Computed values

At the B3LYP-D4/C-PCM with no outer waters level, aqueous [YF5(H2O)]²⁻ (octahedral, singlet) shows a shortest Y–F bond length of 2.149 Å, a d_max(Y–F) of 2.185 Å and an yttrium–water bond length of 2.502 Å.